Simulation summary

NiRh4Ir [Cmc21] by r2SCAN => Ni quadrupolar asymmetry parameter ηQ 0.65, electric field gradient Vzz at Ir 2.68 ×10²¹ V/m², Ir quadrupolar asymmetry parameter ηQ 0.89
monolayer PbI2 on Ca2N by r2SCAN+rVV10 with HSE06 band edges (remark: the sheet didn't stay whole; this method failed a lab check: a barrier's change between two contacts, against spectra) => n-type barrier height 1.183 eV
Ta2O5 [Cm], titanium dopant on a tantalum site, site at 0.48 0 0.45, multiplicity 2, Wyckoff letter a by DD-RSH-CAM => (−2/−1) defect level below the bottom of the conduction band 1.13 eV
Cu4IrNi4 [I4/mmm] by r2SCAN with spin–orbit coupling => m_orb(Ir) for M ∥ c 0.210 μB, orbital moment μL of Ni for spins parallel to the a axis 0.032 μB, orbital moment μL of Ir for spins parallel to the a axis 0.142 μB